compound, space group, method, remark, highest zone-center phonon frequency [cm-1]
Pt₂AuZn₆, C2/m, MACE-MPA-0 (machine-learned potential), without LO-TO splitting, 171
ScBi₂SbTe₆, Pm, PET-OMAD-S+D3(BJ) (machine-learned potential), without LO-TO splitting, 225
ordered GaTe₀.₅S₀.₅, P6₃mc, PET-OMat-S+D3(BJ) (machine-learned potential), without LO-TO splitting, 304
La₃Cu₂Sn₂, Immm, MACE-MPA-0 (machine-learned potential), without LO-TO splitting, 196
Sc4Ru3Si, P4/mmm, DFT-PBEsol, without LO-TO splitting, 333
HfNb11, Cmmm, PET-MAD-S 1.6 (machine-learned potential), without LO-TO splitting, 194
CdZn3S3Se, Cm, DFT-PBEsol, without LO-TO splitting, 321
CrMn₂Ni, Fm3̄m, DFT-PBEsol, doubtful; without LO-TO splitting, 259
ordered Mg₁.₅Zn₀.₅Au, P4/mmm, SevenNet-0 (machine-learned potential), without LO-TO splitting, 230
Ru₂Ir₃Zn, P4/mmm, PET-OMAD-S (machine-learned potential), without LO-TO splitting, 249
Zr₃CuAl₃Si₂, P6̄2m, PET-MAD-S 1.6 (machine-learned potential), without LO-TO splitting, 340
WFePt₂, P4/mmm, MACE-MPA-0 (machine-learned potential), without LO-TO splitting, 219
La₂Pt₆Zn, P3̄m1, PET-MAD-S 1.6 (machine-learned potential), without LO-TO splitting, 247
Ti6CoCu, I4/mmm, DFT-PBEsol, without LO-TO splitting, 293
YScIn2N4, I-4m2, DFT-PBEsol, without LO-TO splitting, 522
BiSbSeTe2, R3m, PET-OMat-S+D3(BJ) (machine-learned potential), without LO-TO splitting, 174